Calculated properties

When CsZnSb2 (space group P21/c) is calculated with HSE06, the theoretical band gap is 0.8 eV.